Simulation summary

When a suspended (112)-oriented film, 1.83 nm in thickness, of diplatinum silicide [I4/mmm] (9-layer slab) is calculated with r2SCAN, the relaxed d_1,2 (top layer = 1) is 1.980 Å, the relaxed d_2,3 (top layer = 1) is 2.017 Å and the relaxed d_3,4 (top layer = 1) is 2.033 Å.
When a suspended (100)-oriented film, 0.69 nm in thickness, of Al2Sc [Fd-3m] (7-layer slab, Al-terminated on both sides) is calculated with r2SCAN (remark: the relaxation wasn't fully converged; magnetic here, unlike the bulk, perhaps spuriously), the relaxed d_1,2 (top layer = 1) is 0.939 Å, the relaxed d_2,3 (top layer = 1) is 0.952 Å and the relaxed d_3,4 (top layer = 1) is 0.948 Å.